Calculated properties

r²SCAN run on Nb6Cr7 (R-3m), (01-15) surface finished: specific surface energy = 2.54 J/m²
r2SCAN+rVV10 run on MnP-type PtGe (Pnma), (210) surface finished: specific surface energy = 1.37 J/m²
r²SCAN run on SrWN3 (P1), (001) surface (remark: may be polar) finished: specific surface energy = 1.16 J/m²
r²SCAN run on Mn2CoSn (Imm2), (010) surface finished: specific surface energy = 1.29 J/m²
r2SCAN+U+rVV10 run on spinel MnO4Rh2 (331) surface finished: specific surface energy = 2.03 J/m²
r²SCAN run on Cu3SbSe4 (I-42m), (111) surface finished: specific surface energy = 0.32 J/m²
r2SCAN+rVV10 run on Ga3Zr2 (011) surface (No. 43) finished: specific surface energy = 2.07 J/m²
r2SCAN+rVV10 run on Hg7In32IrSe24 (P1), (110) surface finished: specific surface energy = 0.47 J/m²
r²SCAN run on ordered Cu2Cd0.5Zn0.5SnS4 (001) surface (No. 111) finished: specific surface energy = 0.37 J/m²
r²SCAN run on ordered Ga2Ge0.875Si0.125S (001) surface (No. 82) finished: specific surface energy = 0.88 J/m²
r²SCAN run on Al3CoZr2 (11-23) surface (No. 166) finished: specific surface energy = 1.91 J/m²
r²SCAN run on CdPt (201) surface (No. 123) finished: specific surface energy = 1.31 J/m²
r2SCAN+rVV10 run on AsHfSe (010) surface (No. 71) finished: specific surface energy = 0.88 J/m²
r²SCAN run on AsLiZn (102) surface (No. 129) finished: specific surface energy = 0.49 J/m²
r2SCAN+rVV10 run on PbRh3S2Tl (10-17) surface (No. 166) finished: specific surface energy = 1.20 J/m²
r²SCAN run on CoNi7Si8 (02-1) surface (No. 2), spin polarisation off finished: specific surface energy = 2.05 J/m²